Calculated properties

Within DFT (r2SCAN), Ba2Sr4Ge3N4 (Ccce) is found to have a ΔE_f of -0.72 eV per atom. Ba2GaNbO6 (Fm-3m) was studied in DFT (r2SCAN), where its ΔE_f equals -2.94 eV per atom. Within r²SCAN+rVV10, Cd9Ga4Te11 (Pmm2) is found to have a ΔE_f of -0.43 eV per atom. Within r²SCAN+rVV10, KBa2SnBiH2(CN2) (P3m1) is found to have a ΔE_f of -0.61 eV per atom. Within hybrid DFT (HSE06), Al2SnS4 (C2/c) is found to have a ΔE_f of -0.98 eV per atom. K4ZnSeS2 (P21/c) was studied in hybrid DFT (HSE06), where its ΔE_f equals -1.13 eV per atom. zinc-blende GaP (F-43m) was studied in r²SCANh, where its ΔE_f equals -0.55 eV per atom. When it is measured, the formation enthalpy is -24.8 kcal/mol (sphalerite, 298 K, from cell with red phosphorus, emf). Within DFT (r2SCAN), CaCdZnSb2 (P3m1) is found to have a ΔE_f of -0.55 eV per atom. Li2SiS3 (Cmc21) was studied in r²SCAN+rVV10, where its ΔE_f equals -1.21 eV per atom. Y5V2O12 (P-1) was studied in r²SCAN+U, where its ΔE_f equals -3.51 eV per atom. Ti5SiSb2 (I4/mcm) was studied in DFT (r2SCAN), where its ΔE_f equals -0.70 eV per atom. KAu2Zn2 (I4/mmm) was studied in DFT (r2SCAN), where its ΔE_f equals -0.26 eV per atom. CdTi3Sn2W3O18 (P-1) was studied in DFT (r2SCAN), where its ΔE_f equals -2.42 eV per atom. SmPd4Ag4 (I4/mmm) was studied in DFT (r2SCAN), where its ΔE_f equals -0.34 eV per atom. Ca2Ti3O8 (C2/m) was studied in DFT (r2SCAN), where its ΔE_f equals -3.43 eV per atom. Within DFT (r2SCAN), HoScS3 (Pnma) is found to have a ΔE_f of -2.29 eV per atom.